Calculated properties

clean (100) surface of germanium with p(2×2) ordering of buckled dimers, Ru atom (bonded to 7 C, and to 3 Ge of the surface) of intact adsorbed Ru(EtCp)2, coverage 0.78 per nm²
functional: HSE06 ΔSCF on r2SCAN+rVV10 geometries
remark: not checked against measurements; partly dissociated, with a bond stretched by over 18%; less sure for a transition metal in a compound
core-level Ru 3d5/2 binding-energy shift (relative to Ru bonded to 10 C in gaseous Ru(EtCp)2): -0.33 eV